Calculated properties

Compound & Case & lab value & Method & Calculated largest eigenvalue gap in the neighborhood of the Fermi level [eV] & Calculated gap between the highest occupied and lowest unoccupied levels [eV] & Total magnetization of the cell [μB] & Maximum local spin moment [μB] \\
\hline
LiNbO3-type zinc metastannate & calcium at the tin position, 1 of 8 replaced & undoped ZnSnO3 (R3c): band gap 3.4 eV & HSE & 2.293 & 0.748 & 2 & 0.319 \\